Simulation summary

Calculations on PtReS4 (P2/m) with DFT (LDA) yield a volume of 16.7 Å³/atom.
With DFT-PBE, we obtain for Pb2SbVO6 (Amm2) (+2.25% (100) biaxial strain) a volume of 20.1 Å³/atom.
With SevenNet-l3i5 (machine-learned potential), we obtain for Na3K2F5 (R-3m) a volume of 15.5 Å³/atom.
Calculations on ordered Sn0.25Ge0.25Si0.5O2 (C2) (+3% (001) biaxial strain) with DFT-r2SCAN yield a volume of 15.9 Å³/atom.